Crystal; Case; Functional; Remark; Result
amorphous HfO2 with 6.7 OH per nm², carrying the product of O-H* + Mo(NtBu)2(NMe2)2 → O-Mo(NtBu)2(NMe2)* + HNMe2; H2 adsorbed, 2.39 nm² cell; optB88-vdW//r2SCAN+rVV10; "not checked against measurements; one patch of a glass that a learned potential made; the reference surface relaxed to a lower form"; adsorption energy for molecular (undissociated) adsorption, negative if favourable -0.10 eV
amorphous SiO2 surface with an OH density of 4.1 nm⁻²; "reaction [C2F3O2]* + HfCp(NMe2)3 → NMe2* + [C2F3O2]Hf(C5H5)(NMe2)2 (HfCp(NMe2)3 = (cyclopentadienyl)tris(dimethylamido)hafnium) at a full inhibitor layer of CF3COOH (bound by CF3COOH + OH* → C2O2F3* + H2O; 3.4 per nm²), less one molecule per cell,, 1.45 nm² cell, gas at 10 Pa"; transition-state theory on rev-vdW-DF2//r2SCAN+rVV10; "not checked against measurements; one patch of a glass that a learned potential made; the slab has a lower form; with estimated vibrations"; log10 of the surface reaction rate constant relative to the adsorbed state, k in s⁻¹, T = 250 °C -4.0
clean ruthenium (0001) surface; "(cyclopentadienyl)tris(dimethylamido)hafnium adsorbed on a full inhibitor layer of 1-octanethiol (bound by OctSH → C8H17S* + ½ H2; 5.7 per nm²), 1.57 nm² cell, gas at 10 Pa"; transition-state theory on rev-vdW-DF2//r2SCAN+rVV10; "not checked against measurements; with estimated vibrations"; log10(equilibrium coverage) of the molecularly adsorbed species at 250 °C, as a fraction of sites and with reactions neglected -11.9
clean TiN (100) facet; "reaction Ru(cymene)(chd) → Ru(chd)* + cymene* (Ru(cymene)(chd) = (1,3-cyclohexadiene)(p-cymene)ruthenium) at a full inhibitor layer of aniline (bound by aniline → C6H6N* + ½ H2; 4.5 per nm²), 1.78 nm² cell"; r2SCAN+rVV10; "not checked against measurements; a surface atom is drawn up, over an unknown barrier; from a constrained structure, not a true saddle; its electronic state is in doubt"; "ΔE_TS (vs. separated reactants) 5.05 eV; activation energy from the adsorbed state 5.68 eV; ΔE_TS, inhibited minus uninhibited surface, each at its best site 5.23 eV"
clean tungsten (110) surface; "reaction MoO2(acac)2 → C10H13MoO6* + H* (by C-H scission; MoO2(acac)2 = bis(acetylacetonato)dioxomolybdenum) at a full inhibitor layer of acetylacetone (enol) (bound by Hacac → C5H7O2* + ½ H2; 2.7 per nm²), less one molecule per cell,, 1.48 nm² cell"; r2SCAN+rVV10; -; "q_Bader of the reacting W atom at the transition state 0.24 e; q_Bader of the reacting C atom at the transition state -0.15 e; q_Bader of the reacting H atom at the transition state -0.17 e"
bare Cu(111); "reaction [C6H6N]* + Ru(EtCp)(dmpd) → dmpd* + [C6H6N]Ru(EtCp) (Ru(EtCp)(dmpd) = (2,4-dimethylpentadienyl)(ethylcyclopentadienyl)ruthenium) at a full inhibitor layer of aniline (bound by aniline → C6H6N* + ½ H2; 5.4 per nm²), less one molecule per cell,, 1.48 nm² cell"; optB88-vdW//r2SCAN+rVV10; "not checked against measurements; a surface atom is drawn up, over an unknown barrier"; ΔE_r for non-interacting reactants going to non-interacting products 3.83 eV